DFT results

K2CoNiO3 in C2/c was studied in PBE+U, where its largest local magnetic moment (spin contribution) equals 2.630 Bohr magnetons.

Within PBEsol, NaCrO2 in C2/m (at the lattice parameters of NaVO2) is found to have a largest local magnetic moment (spin contribution) of 2.675 Bohr magnetons.